| Crystal | Space group | Case | Functional | Result |
|---|---|---|---|---|
| Ho2Sn2O7 | Fd-3m | - | r²SCAN | density 8.13 g/cm³; energy above competing phases -59 meV/atom |
| orthorhombic Cs₂SiAs₂ | Ibam, No. 72 | - | r²SCAN | density 4.08 g/cm³; energy above competing phases -99 meV/atom; cohesive energy 2.96 eV/atom |
| tetragonal barium tungsten oxide | - | - | strained cells' stresses (r2SCAN+U) | longitudinal modulus, as AMSET was given it 98 GPa |
| SrAl4O7 | C2/c | - | Boltzmann equation in r2SCAN | share of the lattice thermal conductivity that is tunnelling between modes at 600 K by the Boltzmann equation in r2SCAN 19.00 %; ratio of the best direction's lattice thermal conductivity to the worst's at 600 K by the Boltzmann equation in r2SCAN 1.55; lattice thermal conductivity in its worst direction at 600 K by the Boltzmann equation in r2SCAN 3.83 W/(m K); mean width of the phonons, as a share of their frequency, at 600 K by the Boltzmann equation in r2SCAN 2.40 %; mean lattice thermal conductivity in r2SCAN at 600 K 4.6 W/(m K) |
| monoclinic Zr₄N₅ | C2/m, No. 12 | - | linear response in r2SCAN | electron-phonon coupling λ 0.67 |
| orthorhombic Al₅As₃S₃ | Pmm2, No. 25 | (132)-oriented surface | r²SCAN | surface energy 0.77 J/m² |
| monoclinic ordered Zr₀.₅Ti₂.₅N₂ | C2/m, No. 12 | (112̄)-oriented surface | r²SCAN | surface energy 1.70 J/m² |
| SrCu2O2 | I41/amd | - | PBE0 | static permittivity 13.7 |
| Ba3CrS5 | P63/mcm | - | r2SCAN, with independent particles | film's extinction coefficient k at 365 nm 0.77; film's refractive index n at 365 nm 2.79 |
| fcc lanthanum metal | - | (311)-oriented surface | r²SCAN | surface energy 0.80 J/m² |
| orthorhombic NaYIrO₄ | Amm2, No. 38 | - | r2SCAN, with independent particles | film's extinction coefficient k at 365 nm 0.35; film's refractive index n at 365 nm 2.41 |
| orthorhombic Li₂Pd₂Ge | Immm, No. 71 | NM calculation | r²SCAN | volume 15.8 Å³ per atom |
| orthorhombic La₄PtSe₃ | Cmmm, No. 65 | - | r2SCAN+rVV10 | shear modulus 32 GPa; Young's modulus 84 GPa |
| Hf6RePb2 | P-62m | (10-10) surface | r2SCAN+rVV10 | surface energy 1.58 J/m² |
| ScGa2 | Imma | - | r²SCAN | phonon-limited resistivity at 300 K along the best direction in r2SCAN, with any correction for spin-orbit coupling 21.11 μΩ cm |
| rhombohedral Mg₃In₂S₆ | R3, No. 146 | - | GGA-PBEsol | shear modulus 15 GPa; Young's modulus 40 GPa |
| monoclinic Ga₄V₂O₉ | C2/m, No. 12 | - | r²SCAN | energy of formation -2.26 eV per atom |
| HfVO4 | C2/m | - | r2SCAN+DMFT at 600 K with no U on the anions | photon energy at which an insulator's absorption reaches 5 per μm by DMFT 3.8 eV; solar absorptance of an insulator's 200 nm film by DMFT 27 %; absorption coefficient at 633 nm by DMFT 1.1 per μm; reflectance at 633 nm by DMFT 13 % |
| hexagonal Ti₆AlGe | P6̄m2, No. 187 | - | linear response in r2SCAN | electron-phonon coupling λ 0.47 |
| Cd4Te3Se | Pmm2 | - | r²SCAN | volume 33.5 Å³ per atom |
| triclinic ZnSnF₄ | P1̄, No. 2 | - | r2SCAN's bands fitted to HSE06's (with spin-orbit coupling) | band gap of the bands used, in HSE06 with spin-orbit coupling 4.43 eV |
| orthorhombic Ni₃Rh₅ | Cmmm, No. 65 | - | GGA-PBEsol | energy of formation 0.06 eV per atom |
| matlockite (lead chloride fluoride) | P4/nmm, No. 129 | - | r²SCAN | bulk modulus 54 GPa |
| orthorhombic AuSi | Cmcm, No. 63 | (010)-oriented surface | r²SCAN | work function 4.31 eV |
| monoclinic FeSiB | C2/m, No. 12 | - | r²SCAN | mean ε2 of the transitions between bands from 800 to 2500 nm 13.0; mean absorption of a small sphere in water from 700 to 1350 nm 2.68 μm² per μm³; mean absorption of a small sphere in water from 400 to 700 nm 8.8 μm² per μm³ |
| 3R-CuRhO₂ | - | - | r2SCAN+U | shear modulus 46 GPa; Young's modulus 127 GPa |
| ZnInPS | R3m | - | HSE | computed least direct gap 1.70 eV |
| Cu2CdSiTeS3 | Pmn21 | - | MPB, on r2SCAN with the gap of HSE06 | least pitch of two waveguides at 1310 nm 1191 nm |
| rhombohedral Ho₂RuZn₃ | R3̄m, No. 166 | (022̄1)-oriented surface | r²SCAN | surface energy 1.35 J/m² |
| orthorhombic ordered Sn₀.₇₅Ge₀.₂₅O₂ | Immm, No. 71 | - | r²SCAN | density 6.77 g/cm³; energy above competing phases 35 meV/atom; cohesive energy 4.85 eV/atom |
| FeNiSb | F-43m | - | r²SCAN | density 7.94 g/cm³; energy above competing phases 108 meV/atom; cohesive energy 4.00 eV/atom; states at Fermi level 0.09 per eV per atom |
| monoclinic Cs₂SiSe₃ | C2/m, No. 12 | - | r2SCAN+rVV10 | net moment 0.00 μB per atom |